* Zr<sub>2</sub>N<sub>2</sub>O (space group C2/m, monoclinic), neutral vacant Zr site (6-fold site), 30-site supercell: r2SCAN+rVV10 calculated width of the largest electronic gap close to E<sub>F</sub> 1.166 eV, calculated HOMO-LUMO energy gap ΔE<sub>HL</sub> 0.017 eV
* In<sub>3</sub>P<sub>2</sub>As (space group C2, monoclinic), (100)-oriented surface, 18.9 Å thick film: hybrid DFT (HSE06) calculated lowest direct band-gap energy E<sub>dir</sub> 1.412 eV
* Mg<sub>3</sub>RuO<sub>6</sub> (space group R-3, rhombohedral): DFT (r2SCAN) unit-cell parameter a 8.557 Å, c 10.11 Å
* YCo2Zn (space group R3m): DFT (PBEsol) formation energy -0.15 eV per atom
* Sc<sub>4</sub>Au<sub>3</sub>Sn (space group R-3m, rhombohedral), Ge-on-Sn substitution, on 1 of 4 sublattice sites: optB88-vdW (remark: doubtful: it includes the strain energy of another functional's geometry) substitution energy E<sub>sub</sub> -0.49 eV
* Pb<sub>3</sub>SeTe<sub>2</sub> (space group P-1, triclinic), neutral vacant Pb site (next to 3 Se and 3 Te), 24-atom supercell, elemental reference states: PET-OMAD-S (machine-learned potential) formation energy 1.62 eV
* VSn2 (space group I4/mcm), (100) surface, 10.0 Å film: DFT (r2SCAN) calculated band-gap energy 0.00 eV
* WSi<sub>4</sub>C<sub>5</sub> (space group R3m, rhombohedral), P-on-C substitution (site 1 of 5), 20% P doping: DFT (PBEsol) (remark: doubtful: the average over energy may be far from the value at the Fermi level itself, and can even change the other way) DOS within ~0.4 eV of E<sub>F</sub> 0.183 states/eV per atom
* KTlAu2Te2 (space group P-3m1): r2SCAN+SOC formation energy -0.47 eV per atom
* PdNb2S2Se4 (space group C2/m), neutral S-on-Se antisite (next to 2 Nb and 1 Pd), 27-atom cell, from the pure elements: hybrid DFT (HSE06) (remark: doubtful: it includes the strain energy of another functional's geometry) formation energy -0.13 eV
* alpha-PbO, Ge-on-Pb substitution, on 1 of 16 sublattice sites: r2SCAN+rVV10 unit-cell parameter a 3.959 Å, c 4.965 Å, doped-site bond distance d<sub>avg</sub>, averaged over the 4 nearest neighbours 2.041 Å, change in cell volume per atom -2.142 %
* Mg<sub>2</sub>C<sub>3</sub> (space group C2/m, monoclinic), (100)-oriented surface, 4.7 Å thick film: mBEEF ionization potential (IP) 4.50 eV
* Hf5Zr3N8 (space group P2/m): DFT (PBEsol) DOS within ~0.4 eV of E<sub>F</sub> 0.285 states/eV per atom
* TaCo<sub>8</sub> (space group I4/mmm, tetragonal), (110)-oriented surface, 10.6 Å thick film: hybrid DFT (HSE06) (remark: doubtful: it includes the strain energy of another functional's geometry) surface energy per unit area 1.57 J m⁻²
* AuAg<sub>4</sub> (space group I4/mmm, tetragonal), (110)-oriented surface, 4.1 Å thick film: r2SCAN+SOC DOS within ~0.2 eV of E<sub>F</sub> 0.342 states/eV per atom
* Ba2Sr2ZnHgBi4 (space group Cm): hybrid DFT (HSE06) (remark: doubtful: it includes the strain energy of another functional's geometry) mixing enthalpy with respect to Cmc21 BaSrZnBi<sub>2</sub> and Cmc21 BaSrHgBi<sub>2</sub> 0.939 meV atom⁻¹
* NiBi2O6 (space group Pnnm), neutral Bi interstitial, 36-atom cell: DFT-LDA DOS within ~0.4 eV of E<sub>F</sub> 0.282 states/eV per atom
* Fe<sub>2</sub>NiGa (space group F-43m, cubic), neutral Ga-on-Fe antisite (next to 4 Fe and 4 Ni), 32-atom supercell, elemental reference states: SevenNet-0 (machine-learned potential) formation energy 0.08 eV
* Ti3C2Si (space group P63/mmc), Pd substituting for Si, 1 in 8: rev-vdW-DF2 (remark: doubtful: it includes the strain energy of another functional's geometry) substitution energy E<sub>sub</sub> 0.83 eV
* La6SiP2S3 (space group C2/m), neutral S vacancy (site 2 of 2), 36-atom cell, from the pure elements: vdW-DF3-opt2 (remark: doubtful: it includes the strain energy of another functional's geometry) formation energy 5.21 eV
* HfSnS2Se2 (space group P-3m1), Bi substituting for Sn, 1 in 4: BEEF-vdW (remark: doubtful) net spin magnetic moment per cell 0.313 μ_B, largest atomic spin magnetic moment 0.031 μ_B
* Zr3Pd5 (space group P4/mmm), neutral Zr vacancy (14-fold site), 32-atom cell: DFT (r2SCAN) average outward displacement of the defect's nearest neighbors -0.004 Å, maximum host-atom displacement 0.447 Å
* Fe<sub>2</sub>Co<sub>3</sub> (space group R-3m, rhombohedral), (10-11)-oriented surface, 8.5 Å thick film: DFT (PBEsol) (remark: not the ground state) work function Φ 4.62 eV
* Sn<sub>2</sub>Si<sub>4</sub>CGe<sub>5</sub> (space group R3, rhombohedral), Sb-on-Sn substitution (next to 4 Ge), 25% Sb doping: r2SCAN+SOC DOS within ~0.4 eV of E<sub>F</sub> 0.234 states/eV per atom
* SrRh<sub>2</sub>As<sub>2</sub> (space group P2<sub>1</sub>/c, monoclinic), (001)-oriented surface, 8.4 Å thick film: hybrid DFT (HSE06) (remark: doubtful: it includes the strain energy of another functional's geometry) surface energy per unit area 0.77 J m⁻²
* D019 Ti<sub>3</sub>In, (10-10)-oriented surface, 10.1 Å thick film: v2-sregTM DOS within ~0.2 eV of E<sub>F</sub> 1.463 states/eV per atom
* Pb<sub>4</sub>Sn<sub>3</sub>S<sub>4</sub>Se<sub>3</sub> (space group Cm, monoclinic), As-on-S substitution (site 3 of 4), on 1 of 12 sublattice sites: hybrid DFT (HSE06) (remark: doubtful: it includes the strain energy of another functional's geometry) substitution energy E<sub>sub</sub> 1.18 eV
* ordered CdSe<sub>0.5</sub>Te<sub>0.5</sub> (space group Pmn2<sub>1</sub>, orthorhombic): DFT-LDA (remark: doubtful: it includes the strain energy of another functional's geometry) formation energy -0.41 eV per atom
* LaCu<sub>3</sub>P<sub>2</sub> (space group C2/m, monoclinic): DFT (r2SCAN) compression modulus 88 GPa
* ZrAu<sub>2</sub>, (100) slab, approximately 7 Å thick, with Pd on the outermost Au sites: DFT (r2SCAN) work function Φ 3.94 eV
* ordered In<sub>0.6</sub>Al<sub>0.4</sub>P<sub>0.8</sub>As<sub>0.2</sub> (space group Imm2, orthorhombic): hybrid DFT (HSE06) formation energy -0.47 eV per atom
* Ba<sub>2</sub>Sr<sub>2</sub>P<sub>2</sub>O (space group I4/mmm, tetragonal), (100)-oriented surface, 9.6 Å thick film: DFT (PBEsol) E<sub>vac</sub> − E<sub>CBM</sub> 1.53 eV